A C atom (bonded to H and 2 C, and to Si of the surface) of intact adsorbed Ru(EtCp)2 on clean β-Si3N4(0001) slab (coverage = 0.67/nm2) was studied in r²SCAN+rVV10 (remark: the surface is metastable, as it has a lower form; partly dissociated, with a bond stretched by over 18%), where its d(C–H) equals 1.10 Å, its length of the shortest carbon–carbon bond equals 1.48 Å, its longest C–C bond length equals 1.56 Å, its C(adsorbate)-Si(surface) bond distance equals 1.90 Å and its height h above the top non-H atom of the adsorbate-free slab equals 1.2 Å.